Simulation summary

monoclinic HfO2 in P21/c, osmium substitutional on hafnium (OsHf), charge -3, spin 1/2, about C1 symmetry, nucleus: O with 1 Os at 1.97 Å and 2 Hf at 1.98 to 2.10 Å, 1.97 Å from the atom with the most spin | r2SCAN on HSE06 geometries (remark: this charge is never the stable one) | ¹⁷O CQ: -2.19 MHz | N↑ − N↓ in the atom's Voronoi cell: 0.076 electrons